Simulation summary

According to LC-ωPBE-D3(BJ)/SMD//B3LYP-D4, the aqueous cleavage of the Ti-O bond of Ti(OH)3-OTi(OH)3 (a cluster model of TiO2) by water (2 further explicit waters, in pure water, hydrolysis) (remark: this method missed its lab check; the metal has fewer neighbors than in many solids, so may react far more easily than its film; the metal may hold too few waters; ωB97M-V's barriers on metals are below measured ones; forms with a further bridge, which can be much lower, were left out) has a ΔG‡(25 °C, largest rise from reactants or any earlier minimum) of 49.4 kJ/mol and a log10 of the pseudo-first-order Eyring rate constant per bond in s⁻¹ at 25 °C in pure water of 4.1.
According to ωB97M-V/C-PCM//B3LYP-D4, the aqueous cleavage of the Si-C bond of Si(OH)2F-CH2SiH3 (a cluster model of SiC or SiCO) by HF with H3O⁺ (3 further explicit waters, etchant at 1 mol/L, its parts already together, associative path) (remark: this method missed its lab check) has a ΔG‡(25 °C, largest rise from reactants or any earlier minimum) of 152.8 kJ/mol and a per-bond log10 TST rate (rate in s⁻¹) for 1 M preassociated etchant at T = 25 °C of -14.0.
At the ωB97M-V/SMD//B3LYP-D4 level, Ge–N bond cleavage in GeF₃-NHGe(OH)₃ (a cluster model of an oxidized germanium nitride surface) by HF₂⁻ in aqueous solution (3 further explicit waters, etchant at 1 mol/L, associative path) (remark: this method missed its lab check) shows a ΔG‡(25 °C, largest rise from reactants or any earlier minimum) of 48.1 kJ/mol and a log10 of the per-bond transition state theory rate in s⁻¹ at 25 °C in 1 M etchant of 4.4.
According to ωB97M-V/SMD//B3LYP-D4, HF-induced cleavage of the Si-C bond of SiF₃-CH₂NH₂ in water (cluster model of an as-deposited or plasma-treated low-k film) (3 further explicit waters, etchant at 1 mol/L, associative path) (remark: this method missed its lab check) has a Gibbs free energy barrier at 25 °C (largest rise from the reactants or any preceding minimum, including off-path minima) of 117.9 kJ/mol, a log10 of the per-bond transition state theory rate in s⁻¹ at 25 °C in 1 M etchant of -7.9 and a per-bond log_10(k_TST/L mol⁻¹ s⁻¹) at 25 °C in the dilute limit of 4.6.